Simulation summary

PBEsol gives the Σ9 (221) symmetric tilt grain boundary about the [1-10] axis in CsCl-type RuAl with Mn in place of Ru (with 1.25 solute atoms per square nanometre) (remark: not checked against measurements) an E_seg (best site, relative to the matching site in bulk RuAl, negative if bound) of -0.30 eV.